Computed values

* antiparallel bilayer of GaSe-type AlTe in AbbA AccA stacking, site letters run upward through the stack, cations lowercase and anions uppercase: r²SCAN+rVV10 (remark: not checked against measurements) energy relative to AbbA BaaB stacking 74.56 meV per unit cell, vertical separation between the closest atomic planes of neighboring layers 4.352 angstrom